Computed values

r2SCAN+rVV10 run on clean tungsten (110) surface, p-toluidine adsorbed, 1.13 nm² cell finished: shortest distance from the molecule's C to the surface's W = 2.18 Å, shortest distance from the molecule's N to the surface's W = 2.28 Å, elongation of the molecule's most stretched C-C bond on adsorption = 6 %, net Bader charge of the adsorbed molecule = -1.20 e